Ni2Os(CN)6 in P-31m
functional: GGA-PBEsol
net magnetic moment μ: 0.00 μ_B/atom

PdRhSe2I2 in C2/m
functional: r2SCAN+rVV10
computed minimum vertical gap of the isolated monolayer minus its band gap: 0.11 eV
monolayer ionization potential: 5.38 eV
vacuum-level shift from one side of a freestanding layer to the other: 0.00 eV
computed Eg(monolayer) − Eg(bulk): 0.09 eV
net magnetic moment per unit area of a freestanding monolayer: 0 μB per nm²

rubidium gold zirconium telluride RbAuZrTe3 in P2_1/m
functional: r2SCAN+rVV10
mass density: 6.62 g/cc
energy relative to competing phases: -24 meV per atom
cohesive energy of the solid: 3.95 eV atom⁻¹

manganese titanium technetium oxide Mn2TiTcO6 in R3
functional: the learned potential PET-OMATPES, at its own relaxed structure and not DFT's
volume V after geometry optimisation with a machine-learned force field: 11.01 Å³/atom
E_f (MLIP energies, MLIP-relaxed geometries): -2.293 eV atom⁻¹
machine-learned force field energy above the hull of competing phases at MLFF-optimised geometries: 17 meV per atom

Cs2SiSe4 in C2/m
functional: GGA-PBE
computed energy band gap: 1.94 eV

thallium bismuth sulfide Tl3BiS3 in R3m
functional: r2SCAN+rVV10
mass density: 7.81 g/cc
energy relative to competing phases: 54 meV per atom
cohesive energy of the solid: 3.11 eV atom⁻¹

titanium rhenium silicide Ti5ReSi4 in P4/m
functional: r²SCAN
shear modulus μ: 121 GPa
E: 296 GPa

praseodymium lutetium oxide PrLuO3 in Cmcm
functional: r²SCAN
remark: 4f moments left out
net magnetic moment μ: 0.00 μ_B/atom